With RPBE on r²SCAN geometries, we obtain for an extra Mo atom in amorphous Ru80P20 (relaxed from the largest voids, mean over sites) (remark: the same calculation in r2SCAN missed its lab check; a learned potential made the glass; single hops understate the barrier to diffusion) a lowest single-hop migration barrier of 1.37 eV.
Calculations on a single interstitial Y atom in a-Ti42C17N41 (largest-void insertion with ionic relaxation, mean of the per-site values) with PBEsol on r²SCAN geometries (remark: the same calculation in r2SCAN missed its lab check; a learned potential made the glass; other atoms move most in some hops; single hops understate the barrier to diffusion) yield a lowest single-hop migration barrier of 1.96 eV and a formation energy of the saddle-point configuration of the lowest-barrier hop, with μ_Y = E(bulk Y) of -1.49 eV.
With DFT-r2SCAN, we obtain for a single interstitial Ru atom in a-Ti38B25N37 (largest-void insertion with ionic relaxation, mean of the per-site values) (remark: this method missed its lab check; a learned potential made the glass; single hops understate the barrier to diffusion) a lowest single-hop migration barrier of 1.67 eV and a formation energy of the saddle-point configuration of the lowest-barrier hop, with μ_Ru = E(bulk Ru) of 2.24 eV.
Calculations on a single interstitial W atom in a-NbN (largest-void insertion with ionic relaxation, mean of the per-site values) with RPBE on r²SCAN geometries (remark: the same calculation in r2SCAN missed its lab check; a learned potential made the glass; the glass settled further at some sites; some hops don't start from their lowest state; single hops understate the barrier to diffusion) yield a lowest single-hop migration barrier of 1.70 eV and a formation energy of the saddle-point configuration of the lowest-barrier hop, with μ_W = E(bulk W) of 3.14 eV.
With DFT-r2SCAN, we obtain for a single interstitial Mo atom in a-Ru50Ti50 (largest-void insertion with ionic relaxation, mean of the per-site values) (remark: this method missed its lab check; a learned potential made the glass; single hops understate the barrier to diffusion) a lowest single-hop migration barrier of 1.20 eV.
With RPBE on r²SCAN geometries, we obtain for a single interstitial Tl atom in a-Pd78Cu6Si16 (largest-void insertion with ionic relaxation, mean of the per-site values) (remark: the same calculation in r2SCAN missed its lab check; a learned potential made the glass; single hops understate the barrier to diffusion) a lowest single-hop migration barrier of 0.90 eV.
Calculations on a single interstitial Au atom in a-Ta4N5 (largest-void insertion with ionic relaxation, mean of the per-site values) with DFT-r2SCAN (remark: this method missed its lab check; a learned potential made the glass; the glass settled further at some sites; single hops understate the barrier to diffusion) yield a lowest single-hop migration barrier of 2.38 eV and a formation energy of the saddle-point configuration of the lowest-barrier hop, with μ_Au = E(bulk Au) of 3.39 eV.
Calculations on an extra W atom in amorphous Hf41Si11N48 (relaxed from the largest voids, mean over sites) with RPBE on r²SCAN geometries (remark: the same calculation in r2SCAN missed its lab check; a learned potential made the glass; single hops understate the barrier to diffusion) yield a lowest single-hop migration barrier of 1.40 eV and a formation energy of the saddle-point configuration of the lowest-barrier hop, with μ_W = E(bulk W) of 3.43 eV.
Calculations on a single interstitial Be atom in a-W2N (largest-void insertion with ionic relaxation, mean of the per-site values) with DFT-r2SCAN (remark: this method missed its lab check; a learned potential made the glass; the glass settled further at some sites; single hops understate the barrier to diffusion) yield a lowest single-hop migration barrier of 0.91 eV and a formation energy of the saddle-point configuration of the lowest-barrier hop, with μ_Be = E(bulk Be) of 0.49 eV.
With PBEsol on r²SCAN geometries, we obtain for a single interstitial Ir atom in a-TiSi (largest-void insertion with ionic relaxation, mean of the per-site values) (remark: the same calculation in r2SCAN missed its lab check; a learned potential made the glass; single hops understate the barrier to diffusion) a lowest single-hop migration barrier of 1.76 eV and a formation energy of the saddle-point configuration of the lowest-barrier hop, with μ_Ir = E(bulk Ir) of 0.48 eV.
Calculations on a single interstitial Mg atom in a-WN (largest-void insertion with ionic relaxation, mean of the per-site values) with RPBE on r²SCAN geometries (remark: the same calculation in r2SCAN missed its lab check; a learned potential made the glass; the glass settled further at some sites; other atoms move most in some hops; single hops understate the barrier to diffusion) yield a lowest single-hop migration barrier of 1.64 eV and a formation energy of the saddle-point configuration of the lowest-barrier hop, with μ_Mg = E(bulk Mg) of 0.75 eV.
Calculations on an extra Cu atom in amorphous Zr41Si11N48 (relaxed from the largest voids, mean over sites) with RPBE on r²SCAN geometries (remark: the same calculation in r2SCAN missed its lab check; a learned potential made the glass; other atoms move most in some hops; single hops understate the barrier to diffusion) yield a lowest single-hop migration barrier of 0.56 eV and a formation energy of the saddle-point configuration of the lowest-barrier hop, with μ_Cu = E(bulk Cu) of 1.31 eV.
Calculations on a single interstitial Re atom in a-Ti42C17N41 (largest-void insertion with ionic relaxation, mean of the per-site values) with DFT-r2SCAN (remark: this method missed its lab check; a learned potential made the glass; single hops understate the barrier to diffusion) yield a lowest single-hop migration barrier of 1.26 eV and a formation energy of the saddle-point configuration of the lowest-barrier hop, with μ_Re = E(bulk Re) of 2.52 eV.
Calculations on a single interstitial In atom in a-Ta2N (largest-void insertion with ionic relaxation, mean of the per-site values) with DFT-r2SCAN (remark: this method missed its lab check; a learned potential made the glass; other atoms move most in some hops; single hops understate the barrier to diffusion) yield a lowest single-hop migration barrier of 1.95 eV and a formation energy of the saddle-point configuration of the lowest-barrier hop, with μ_In = E(bulk In) of 3.33 eV.
With PBEsol on r²SCAN geometries, we obtain for an extra Hf atom in amorphous W2N (relaxed from the largest voids, mean over sites) (remark: the same calculation in r2SCAN missed its lab check; a learned potential made the glass; single hops understate the barrier to diffusion) a lowest single-hop migration barrier of 2.34 eV and a formation energy of the saddle-point configuration of the lowest-barrier hop, with μ_Hf = E(bulk Hf) of 0.73 eV.
Calculations on a single interstitial Rh atom in a-Ru70Ta30 (largest-void insertion with ionic relaxation, mean of the per-site values) with RPBE on r²SCAN geometries (remark: the same calculation in r2SCAN missed its lab check; a learned potential made the glass; other atoms move most in some hops; single hops understate the barrier to diffusion) yield a lowest single-hop migration barrier of 1.68 eV.
Calculations on a single interstitial K atom in a-Ti42C17N41 (largest-void insertion with ionic relaxation, mean of the per-site values) with PBEsol on r²SCAN geometries (remark: the same calculation in r2SCAN missed its lab check; a learned potential made the glass; single hops understate the barrier to diffusion) yield a lowest single-hop migration barrier of 1.00 eV and a formation energy of the saddle-point configuration of the lowest-barrier hop, with μ_K = E(bulk K) of 1.81 eV.
With PBEsol on r²SCAN geometries, we obtain for a single interstitial Sn atom in a-Ti37Al27C36 (largest-void insertion with ionic relaxation, mean of the per-site values) (remark: the same calculation in r2SCAN missed its lab check; a learned potential made the glass; other atoms move most in some hops; some hops don't start from their lowest state; single hops understate the barrier to diffusion) a lowest single-hop migration barrier of 1.22 eV and a formation energy of the saddle-point configuration of the lowest-barrier hop, with μ_Sn = E(bulk Sn) of 2.33 eV.
Calculations on a single interstitial Cu atom in a-Ta36Si14N50 (largest-void insertion with ionic relaxation, mean of the per-site values) with DFT-r2SCAN (remark: this method missed its lab check; a learned potential made the glass; other atoms move most in some hops; some hops end in hardly any well; the glass settled further at some sites; single hops understate the barrier to diffusion) yield a lowest single-hop migration barrier of 1.03 eV and a formation energy of the saddle-point configuration of the lowest-barrier hop, with μ_Cu = E(bulk Cu) of 1.76 eV.
With RPBE on r²SCAN geometries, we obtain for a single interstitial Na atom in a-W2N (largest-void insertion with ionic relaxation, mean of the per-site values) (remark: the same calculation in r2SCAN missed its lab check; a learned potential made the glass; other atoms move most in some hops; single hops understate the barrier to diffusion) a lowest single-hop migration barrier of 1.58 eV and a formation energy of the saddle-point configuration of the lowest-barrier hop, with μ_Na = E(bulk Na) of 2.67 eV.
Calculations on an extra Li atom in amorphous Ta4N5 (relaxed from the largest voids, mean over sites) with DFT-r2SCAN (remark: this method missed its lab check; a learned potential made the glass; the glass settled further at some sites; single hops understate the barrier to diffusion) yield a lowest single-hop migration barrier of 1.09 eV and a formation energy of the saddle-point configuration of the lowest-barrier hop, with μ_Li = E(bulk Li) of 0.10 eV.
With RPBE on r²SCAN geometries, we obtain for a single interstitial Pt atom in a-TiN (largest-void insertion with ionic relaxation, mean of the per-site values) (remark: the same calculation in r2SCAN missed its lab check; a learned potential made the glass; other atoms move most in some hops; the glass settled further at some sites; single hops understate the barrier to diffusion) a lowest single-hop migration barrier of 1.57 eV and a formation energy of the saddle-point configuration of the lowest-barrier hop, with μ_Pt = E(bulk Pt) of 2.16 eV.
Calculations on an extra Rh atom in amorphous Ru80P20 (relaxed from the largest voids, mean over sites) with RPBE on r²SCAN geometries (remark: the same calculation in r2SCAN missed its lab check; a learned potential made the glass; some hops don't start from their lowest state; other atoms move most in some hops; some hops end in hardly any well; single hops understate the barrier to diffusion) yield a lowest single-hop migration barrier of 0.98 eV.
With RPBE on r²SCAN geometries, we obtain for a single interstitial Cu atom in a-Ta39Al14N47 (largest-void insertion with ionic relaxation, mean of the per-site values) (remark: the same calculation in r2SCAN missed its lab check; a learned potential made the glass; single hops understate the barrier to diffusion) a lowest single-hop migration barrier of 1.10 eV and a formation energy of the saddle-point configuration of the lowest-barrier hop, with μ_Cu = E(bulk Cu) of 2.56 eV.